Relaxed structures from a DFT study of S on Zn's site at the S core of the 30° Shockley partial in ZnS (F-43m)

They can include metastable forms and reference structures, such as a clean host or a free molecule. Learned potentials proposed many of the starting structures, and made any amorphous part.

The defect in the dipole's cell (S289Zn287, charge +2), relaxed in r2SCAN:
576
Lattice="20.4859 -18.6917 0.9476 19.2474 18.6917 -1.1336 0 0 15.2456" pbc="T T T"
Zn 12.672 9.704 -0.463
Zn 25.889 9.729 -0.532
S 25.877 12.042 -0.494
S 12.695 12.057 -0.463
S 21.543 5.828 -0.365
Zn 17.112 6.592 -0.364
Zn 23.724 6.625 -0.426
S 17.1 8.93 -0.4
S 23.701 8.944 -0.446
Zn 19.3 9.715 -0.396
S 19.314 12.05 -0.379
Zn 14.914 12.814 -0.391
Zn 21.513 12.844 -0.409
Zn 21.603 3.504 -0.28
S 21.559 15.179 -0.345
Zn 17.187 15.947 -0.304
S 24.015 -0.396 -0.074
Zn 19.581 0.389 -0.098
Zn 26.148 0.443 -0.108
Zn 17.556 -2.723 0.08
Zn 24.199 -2.734 0.112
S 15.366 -3.505 0.152
S 28.752 -3.432 0.215
S 10.896 -0.604 0.212
S 13.244 -6.616 0.345
Zn 28.739 -5.817 0.305
Zn 10.998 -2.965 0.343
Zn 30.993 -2.768 0.536
Zn 8.836 -5.93 0.551
S 8.812 -3.624 0.622
S 35.45 -3.532 0.624
Zn 4.512 -2.712 0.729
S 4.662 -0.371 0.822
S 31.184 -0.391 0.806
S 37.793 -0.404 0.758
Zn 35.621 0.389 0.801
Zn 2.468 0.413 0.9
S 35.761 2.718 0.979
Zn 4.852 3.54 1.083
Zn 31.474 3.607 1.11
S 31.45 5.904 1.178
Zn 7.122 6.632 1.249
Zn 29.257 0.633 1.313
S 9.406 2.684 1.305
S 29.257 2.878 1.345
S 11.578 5.819 1.416
Zn 27.016 6.676 1.353
S 27.008 8.982 1.365
Zn 24.796 12.849 1.421
Zn 11.612 3.476 1.477
S 18.235 5.826 1.55
S 24.846 5.854 1.477
Zn 13.787 6.589 1.494
Zn 20.428 6.61 1.538
S 13.784 8.934 1.452
S 20.408 8.94 1.508
Zn 15.992 9.703 1.502
Zn 22.6 9.732 1.465
S 16.013 12.045 1.515
S 22.603 12.06 1.49
Zn 18.221 12.829 1.53
S 16.099 2.717 1.604
S 22.722 2.718 1.635
Zn 18.296 3.495 1.631
Zn 24.877 3.539 1.554
S 18.274 15.167 1.594
Zn 20.483 15.97 1.573
S 14.096 -0.397 1.848
S 20.699 -0.395 1.824
S 27.323 -0.377 1.823
Zn 16.287 0.395 1.804
Zn 22.873 0.396 1.809
Zn 9.671 0.449 1.897
S 23.117 -15.943 2.018
S 18.668 -3.497 1.996
S 25.357 -3.479 2.034
Zn 20.862 -2.726 1.978
Zn 18.723 -15.171 2.055
S 18.773 -12.839 2.124
S 25.385 -12.814 2.114
Zn 20.98 -12.051 2.097
S 20.993 -9.713 2.115
Zn 23.199 -8.938 2.122
S 16.546 -6.603 2.142
S 23.189 -6.594 2.086
Zn 18.745 -5.831 2.083
Zn 25.393 -5.832 2.124
Zn 14.268 -2.728 2.055
Zn 27.567 -2.744 2.084
Zn 14.41 -12.023 2.208
S 14.383 -9.704 2.247
S 27.624 -9.708 2.193
Zn 16.586 -8.932 2.162
S 29.852 -6.592 2.229
Zn 29.839 -8.959 2.281
Zn 12.149 -5.893 2.281
S 12.114 -3.572 2.261
Zn 9.967 -8.965 2.39
S 9.955 -6.655 2.443
Zn 32.078 -5.869 2.386
S 32.116 -3.508 2.445
Zn 34.358 -2.762 2.532
Zn 7.76 -2.737 2.546
S 5.568 -3.515 2.625
S 34.494 -0.414 2.694
Zn 32.362 0.433 2.733
Zn 38.914 0.397 2.667
S 1.367 -0.383 2.807
Zn 5.677 0.463 2.763
S 7.786 -0.424 2.864
Zn 34.706 3.529 2.892
S 32.491 2.742 2.997
S 5.951 2.775 2.997
Zn 8.199 3.524 3.119
Zn 30.352 6.672 3.1
S 8.224 5.859 3.172
S 28.143 5.926 3.246
Zn 28.118 3.638 3.263
Zn 10.452 6.585 3.308
S 10.459 8.944 3.256
Zn 25.896 9.754 3.279
S 12.695 12.053 3.35
S 25.891 12.072 3.316
S 12.78 2.719 3.425
S 14.914 5.83 3.415
S 21.545 5.833 3.447
Zn 17.118 6.601 3.45
Zn 23.727 6.635 3.385
S 17.101 8.935 3.412
S 23.709 8.956 3.366
Zn 12.672 9.7 3.352
Zn 19.302 9.719 3.415
S 19.316 12.053 3.433
Zn 14.914 12.812 3.42
Zn 21.515 12.849 3.404
S 26.004 2.75 3.463
Zn 14.983 3.5 3.5
Zn 21.602 3.507 3.532
S 21.561 15.182 3.47
Zn 17.185 15.947 3.505
S 19.421 2.716 3.552
S 17.386 -0.392 3.733
S 24.015 -0.396 3.725
Zn 19.575 0.391 3.715
Zn 26.147 0.444 3.698
S 10.91 -0.414 3.829
Zn 13.04 0.423 3.778
Zn 22.016 -15.164 3.927
S 22.001 -3.496 3.89
Zn 17.555 -2.72 3.896
Zn 24.197 -2.733 3.918
S 19.802 -15.959 3.952
S 22.072 -12.827 3.999
Zn 17.689 -12.051 4.034
Zn 24.283 -12.046 4.02
S 24.307 -9.701 4.033
Zn 19.889 -8.941 4.019
S 19.863 -6.606 3.986
S 26.525 -6.575 4.043
Zn 22.062 -5.835 3.982
S 15.365 -3.497 3.973
S 28.752 -3.431 4.027
S 15.483 -12.84 4.097
S 17.687 -9.722 4.056
Zn 26.517 -8.932 4.087
Zn 15.442 -5.829 4.052
Zn 28.738 -5.815 4.117
Zn 10.972 -2.717 4.13
Zn 13.284 -8.938 4.169
S 13.253 -6.615 4.188
S 11.085 -9.712 4.281
Zn 30.994 -2.768 4.348
Zn 8.845 -5.869 4.354
S 8.832 -3.551 4.428
S 35.449 -3.534 4.434
Zn 4.513 -2.699 4.551
S 31.185 -0.392 4.617
S 37.793 -0.403 4.561
Zn 35.621 0.391 4.608
S 4.627 -0.365 4.685
Zn 2.447 0.417 4.74
Zn 8.951 0.413 4.806
S 35.758 2.721 4.788
Zn 4.835 3.533 4.908
Zn 31.474 3.599 4.92
S 9.296 2.72 5.048
S 31.452 5.895 4.987
Zn 29.255 0.629 5.123
Zn 7.11 6.634 5.068
S 29.257 2.874 5.155
S 11.556 5.773 5.235
Zn 27.02 6.685 5.161
S 27.014 8.993 5.172
Zn 24.8 12.86 5.235
Zn 11.554 3.409 5.276
S 24.851 5.86 5.286
Zn 13.765 6.565 5.31
S 13.774 8.915 5.266
S 20.407 8.941 5.32
Zn 15.983 9.693 5.315
Zn 22.6 9.736 5.277
S 16.007 12.037 5.326
S 22.607 12.064 5.302
Zn 18.215 12.823 5.341
S 16.103 2.709 5.428
S 22.729 2.722 5.443
Zn 24.883 3.545 5.363
S 18.233 5.823 5.363
Zn 20.427 6.611 5.351
S 18.264 15.162 5.404
Zn 20.471 15.967 5.383
Zn 18.3 3.493 5.45
S 20.724 -0.397 5.618
S 27.319 -0.377 5.632
Zn 16.281 0.386 5.641
Zn 22.892 0.4 5.613
S 14.084 -0.401 5.726
S 23.1 -15.94 5.835
S 18.686 -3.505 5.796
S 25.353 -3.476 5.844
Zn 20.875 -2.727 5.785
Zn 18.721 -15.17 5.863
S 18.77 -12.837 5.933
S 25.379 -12.818 5.93
Zn 20.977 -12.049 5.907
S 20.989 -9.711 5.926
Zn 23.195 -8.936 5.934
S 16.562 -6.618 5.941
S 23.185 -6.592 5.896
Zn 18.755 -5.837 5.89
Zn 25.389 -5.829 5.935
Zn 14.264 -2.729 5.883
Zn 27.564 -2.744 5.894
Zn 14.417 -12.045 6.015
S 14.399 -9.731 6.047
S 27.62 -9.707 6.003
Zn 16.596 -8.945 5.968
S 29.851 -6.593 6.041
Zn 29.836 -8.959 6.096
Zn 12.131 -5.819 6.088
S 12.065 -3.472 6.068
Zn 9.972 -8.944 6.196
S 9.953 -6.629 6.244
Zn 32.077 -5.87 6.198
S 32.117 -3.509 6.257
Zn 34.359 -2.762 6.343
S 5.583 -3.505 6.443
Zn 7.788 -2.747 6.372
S 34.498 -0.414 6.505
Zn 32.364 0.431 6.545
Zn 38.89 0.401 6.481
S 1.332 -0.387 6.624
S 7.92 -0.421 6.648
Zn 5.732 0.411 6.613
Zn 34.707 3.527 6.706
S 5.937 2.745 6.812
S 32.491 2.741 6.81
Zn 8.167 3.511 6.941
Zn 30.351 6.665 6.906
S 8.211 5.853 6.979
Zn 28.118 3.635 7.073
S 28.142 5.923 7.054
Zn 10.439 6.575 7.122
S 10.454 8.936 7.066
Zn 25.894 9.747 7.088
S 25.885 12.061 7.128
S 12.721 2.633 7.239
S 14.892 5.794 7.227
Zn 23.73 6.634 7.195
S 17.091 8.921 7.223
S 23.707 8.954 7.175
Zn 12.667 9.695 7.163
Zn 19.293 9.71 7.225
S 12.692 12.048 7.16
S 19.309 12.045 7.243
Zn 14.911 12.809 7.232
Zn 21.508 12.842 7.214
S 26.004 2.748 7.274
Zn 14.937 3.457 7.309
Zn 21.615 3.512 7.342
S 21.549 5.836 7.257
Zn 17.098 6.582 7.259
S 21.546 15.174 7.277
Zn 17.183 15.946 7.318
S 19.438 2.719 7.363
S 17.463 -0.403 7.515
S 24.014 -0.395 7.54
Zn 19.632 0.395 7.513
Zn 26.147 0.443 7.51
Zn 22.005 -15.159 7.744
S 22.001 -3.494 7.705
Zn 17.581 -2.731 7.697
Zn 24.198 -2.733 7.732
Zn 13.08 0.369 7.697
S 19.792 -15.957 7.765
S 22.067 -12.822 7.811
Zn 17.69 -12.053 7.848
Zn 24.279 -12.044 7.835
S 24.304 -9.699 7.844
Zn 19.889 -8.942 7.834
S 19.863 -6.605 7.802
Zn 22.062 -5.834 7.796
S 15.404 -3.534 7.757
S 28.75 -3.43 7.837
S 15.484 -12.843 7.913
S 17.686 -9.722 7.873
Zn 26.513 -8.928 7.899
S 13.269 -6.656 7.943
S 26.523 -6.572 7.853
Zn 15.456 -5.861 7.851
Zn 28.736 -5.814 7.928
Zn 13.291 -8.972 7.954
S 11.083 -9.721 8.082
Zn 11.029 -2.913 8.076
Zn 8.838 -5.888 8.168
S 35.447 -3.536 8.246
Zn 30.993 -2.768 8.159
S 8.832 -3.578 8.255
Zn 4.496 -2.705 8.363
S 31.185 -0.392 8.428
S 37.79 -0.405 8.382
Zn 35.619 0.39 8.424
S 4.6 -0.378 8.488
Zn 2.435 0.419 8.537
S 35.758 2.72 8.603
S 11.029 -0.594 8.685
Zn 8.83 0.408 8.655
Zn 4.836 3.525 8.729
Zn 31.474 3.6 8.732
S 9.284 2.702 8.835
S 31.45 5.896 8.799
Zn 29.255 0.629 8.935
Zn 7.107 6.637 8.882
S 29.256 2.874 8.966
S 11.55 5.765 9.04
Zn 27.017 6.672 8.972
S 27.006 8.976 8.981
Zn 24.79 12.842 9.046
Zn 11.537 3.398 9.1
S 24.847 5.853 9.098
Zn 13.756 6.559 9.12
S 13.772 8.911 9.074
S 20.405 8.939 9.129
Zn 15.98 9.69 9.125
Zn 22.597 9.728 9.087
S 16.006 12.035 9.137
S 22.597 12.052 9.112
S 16.122 2.718 9.228
Zn 24.883 3.54 9.176
S 18.237 5.831 9.17
Zn 20.431 6.612 9.16
Zn 18.213 12.823 9.152
S 18.265 15.162 9.216
Zn 20.473 15.967 9.194
S 22.729 2.72 9.258
Zn 18.313 3.506 9.253
S 20.723 -0.394 9.448
S 27.32 -0.377 9.444
Zn 16.445 0.413 9.428
Zn 22.893 0.398 9.432
S 14.325 -0.452 9.478
S 23.093 -15.939 9.644
S 18.685 -3.502 9.618
Zn 20.875 -2.725 9.601
Zn 18.72 -15.169 9.681
S 18.77 -12.837 9.749
S 25.377 -12.821 9.737
Zn 20.979 -12.05 9.725
S 20.99 -9.712 9.741
Zn 23.197 -8.938 9.749
S 23.185 -6.593 9.71
Zn 18.751 -5.836 9.706
S 25.353 -3.478 9.657
Zn 14.335 -2.782 9.68
Zn 27.564 -2.744 9.706
Zn 14.414 -12.04 9.829
S 27.618 -9.702 9.811
Zn 16.59 -8.945 9.784
S 16.556 -6.617 9.763
Zn 25.39 -5.833 9.751
S 14.389 -9.724 9.863
Zn 29.835 -8.959 9.904
S 29.85 -6.591 9.85
Zn 12.177 -5.998 9.889
S 12.215 -3.704 9.868
Zn 9.965 -8.98 10.003
S 9.959 -6.672 10.043
Zn 32.076 -5.87 10.008
S 32.115 -3.509 10.068
Zn 7.711 -2.67 10.139
S 5.548 -3.535 10.248
Zn 34.357 -2.762 10.155
S 34.494 -0.414 10.318
Zn 38.903 0.399 10.297
S 1.349 -0.387 10.444
Zn 5.742 0.397 10.406
Zn 32.362 0.432 10.357
S 7.828 -0.438 10.484
Zn 34.705 3.529 10.518
S 5.941 2.745 10.617
S 32.49 2.742 10.622
Zn 30.35 6.662 10.721
S 11.05 -0.558 10.801
Zn 8.199 3.483 10.779
S 8.212 5.856 10.777
Zn 28.118 3.633 10.886
S 28.141 5.92 10.867
Zn 10.433 6.579 10.928
S 10.456 8.944 10.872
Zn 25.896 9.74 10.898
S 25.895 12.054 10.933
S 12.766 2.679 11.028
S 14.91 5.817 11.032
Zn 23.728 6.63 11.007
S 17.097 8.93 11.034
S 23.707 8.949 10.987
Zn 12.669 9.698 10.972
Zn 19.297 9.714 11.036
S 12.694 12.052 10.97
Zn 14.912 12.811 11.042
Zn 21.507 12.843 11.023
S 26.004 2.747 11.087
Zn 14.957 3.484 11.108
S 21.547 5.833 11.068
Zn 17.111 6.594 11.069
S 19.309 12.048 11.054
S 21.548 15.175 11.09
Zn 17.184 15.946 11.129
S 19.433 2.718 11.175
Zn 21.611 3.51 11.155
Zn 13.124 0.376 11.269
Zn 26.149 0.442 11.324
S 17.455 -0.397 11.378
S 24.016 -0.396 11.356
Zn 19.627 0.396 11.352
S 22.001 -3.495 11.52
Zn 17.587 -2.727 11.525
Zn 24.198 -2.734 11.545
S 19.798 -15.958 11.58
Zn 22.013 -15.163 11.561
S 22.073 -12.825 11.627
Zn 24.289 -12.05 11.648
Zn 19.887 -8.941 11.647
S 19.861 -6.605 11.616
Zn 22.061 -5.835 11.608
S 15.409 -3.526 11.61
S 28.75 -3.431 11.649
Zn 11.009 -2.794 11.647
S 15.481 -12.84 11.727
Zn 17.688 -12.051 11.661
S 17.684 -9.721 11.687
S 24.308 -9.703 11.658
Zn 26.521 -8.942 11.719
S 26.525 -6.581 11.668
Zn 15.457 -5.854 11.678
Zn 28.737 -5.816 11.739
Zn 13.293 -8.983 11.793
S 13.277 -6.67 11.809
S 11.082 -9.724 11.899
Zn 8.853 -5.888 11.953
S 8.85 -3.58 11.98
Zn 30.992 -2.768 11.971
S 35.447 -3.535 12.058
Zn 4.503 -2.713 12.166
S 31.184 -0.392 12.241
S 37.789 -0.404 12.192
Zn 35.619 0.392 12.234
S 4.63 -0.38 12.324
Zn 2.456 0.415 12.36
S 35.757 2.722 12.415
Zn 4.858 3.53 12.516
Zn 31.473 3.6 12.545
S 9.334 2.751 12.62
S 31.449 5.896 12.614
Zn 29.255 0.629 12.75
Zn 7.141 6.601 12.702
S 29.256 2.874 12.78
Zn 11.493 3.454 12.848
S 11.583 5.819 12.841
Zn 27.018 6.676 12.784
S 27.01 8.982 12.795
Zn 24.782 12.805 12.85
S 24.848 5.854 12.91
Zn 13.78 6.587 12.925
S 13.784 8.934 12.885
S 20.4 8.932 12.941
Zn 15.991 9.703 12.937
Zn 22.592 9.717 12.897
S 16.011 12.044 12.949
S 22.588 12.041 12.921
S 16.098 2.71 13.039
Zn 24.882 3.54 12.988
S 18.231 5.82 12.982
Zn 20.424 6.604 12.972
Zn 18.219 12.826 12.964
S 18.267 15.164 13.029
Zn 20.474 15.966 13.006
S 22.728 2.72 13.07
Zn 18.295 3.49 13.066
Zn 16.283 0.391 13.234
Zn 22.894 0.398 13.249
S 14.082 -0.413 13.258
S 20.726 -0.397 13.271
S 27.32 -0.378 13.258
S 18.688 -3.503 13.441
Zn 20.877 -2.728 13.418
S 23.113 -15.941 13.461
Zn 18.72 -15.169 13.491
Zn 20.978 -12.05 13.533
S 23.185 -6.592 13.521
Zn 18.753 -5.836 13.522
S 25.353 -3.478 13.47
Zn 14.263 -2.745 13.484
Zn 27.565 -2.745 13.518
S 18.77 -12.836 13.56
S 25.392 -12.821 13.555
Zn 14.414 -12.044 13.647
S 20.99 -9.711 13.552
S 27.628 -9.726 13.632
Zn 16.592 -8.943 13.6
Zn 23.196 -8.937 13.557
S 16.559 -6.615 13.586
Zn 25.39 -5.833 13.56
S 12.078 -3.526 13.609
S 14.395 -9.73 13.692
Zn 29.837 -8.961 13.714
S 29.851 -6.593 13.662
Zn 12.135 -5.863 13.68
S 9.741 -0.166 13.749
Zn 9.969 -8.957 13.814
Zn 32.077 -5.869 13.819
S 9.948 -6.644 13.858
S 32.117 -3.508 13.879
Zn 7.757 -2.924 13.909
Zn 34.359 -2.762 13.966
S 5.542 -3.567 14.054
S 34.496 -0.414 14.129
Zn 38.898 0.4 14.106
Zn 32.363 0.433 14.169
Zn 5.75 0.508 14.173
S 1.342 -0.388 14.25
Zn 34.706 3.53 14.332
S 7.847 -0.661 14.357
S 32.491 2.743 14.434
S 5.997 2.778 14.434
Zn 8.291 3.445 14.5
Zn 30.35 6.674 14.532
S 8.24 5.818 14.631
Zn 28.117 3.637 14.698
S 28.142 5.925 14.68
Zn 10.45 6.586 14.725
S 10.46 8.948 14.687
S 12.731 2.703 14.828
S 14.909 5.818 14.845
S 26.003 2.748 14.9
Zn 14.944 3.482 14.919
S 19.422 2.713 14.985
S 17.394 -0.396 15.157
Zn 13.049 0.435 15.154
S 22.002 -3.496 15.336
S 19.8 -15.957 15.389
Zn 22.015 -15.163 15.365
S 22.073 -12.825 15.435
S 19.863 -6.605 15.431
Zn 22.063 -5.835 15.421
S 15.483 -12.839 15.544
Zn 17.689 -12.05 15.473
Zn 24.285 -12.044 15.451
S 17.686 -9.72 15.502
S 24.308 -9.7 15.466
Zn 19.888 -8.941 15.459
Zn 26.521 -8.937 15.52
S 26.526 -6.578 15.476
Zn 15.438 -5.837 15.483
Zn 13.28 -8.939 15.592
S 11.079 -9.71 15.71
